First-principles data

- InGaZnO₄ (amorphous, quench rate = 270 K/ps), Ga atom (bonded to 5 O; 3.85 Å from the defect) at an O vacancy (charge +2; the missing O was bonded to 2 In and 2 Zn; nearest metals In at 2.2 Å, In at 2.4 Å, Zn at 2.7 Å, Zn at 2.9 Å and Zn at 3.1 Å): DFT (r2SCAN) (remark: such values missed their lab check; a learned potential made the glass) gallium-71 quadrupolar coupling C_Q 14.6 MHz, EFG asymmetry parameter η 0.65
- Ga₂O₃ in the amorphous phase, Ga atom (bonded to 5 O; 3.37 Å from the defect) at an O vacancy holding one H (charge +1; as H on metal; the missing O was bonded to 3 Ga; nearest metals Ga at 1.7 Å, Ga at 2.5 Å, Ga at 2.6 Å, Ga at 3.6 Å and Ga at 3.6 Å): DFT (r2SCAN) (remark: such values missed their lab check; a learned potential made the glass; includes a lasting rearrangement of the glass) gallium-71 quadrupolar coupling C_Q -11.5 MHz, EFG asymmetry parameter η 0.64